Simulation summary

WC predicts that 6H-SiC in P63mc (remark: doubtful: it includes the strain energy of another functional's geometry) has a structural energy difference relative to the R3m form of -0.01 meV/atom.